DFT results

Task: estimate the r²SCAN+rVV10 result for a surface P atom (bonded to In, and to 3 O of the adsorbate; 0.5 Å above the adsorbate-free surface's top heavy atom) beside reacted RuO4 (split into O3Ru (on In and P) and O (on In and P)) on clean InP(110) surface (areal coverage of 0.68 per square nanometer) (remark: other products may be lower).
Answer: P-In bond distance 2.56 angstrom, shortest P(surface)–O(adsorbate) bond length 1.52 angstrom and longest P–O bond length to the adsorbate 1.62 angstrom